amorphous InGaZnO4, Ga atom (neighbours O at 1.83, 1.85, 1.86 and 1.87 Å; nearest metal Zn at 3.08 Å; 2.39 Å from the defect) at interstitial H (charge 0; as H on metal; nearest metals Zn at 1.7 Å, Ga at 2.4 Å, In at 2.7 Å, Zn at 2.8 Å and Ga at 2.9 Å)
functional: r2SCAN
remark: a learned potential made the glass; the structure isn't a minimum in HSE06; this method's Ga and In couplings were 30 to 70% too small in two measured radicals; the isotropic part lacks core polarization; this form is never the stable one in HSE06
a_iso for ⁶⁹Ga: -40.0 MHz
⁶⁹Ga principal hyperfine coupling (smallest in magnitude): -39.2 MHz
gallium-69 principal hyperfine parameter A of intermediate magnitude: -39.4 MHz
⁶⁹Ga hyperfine principal value (largest in magnitude): -41.4 MHz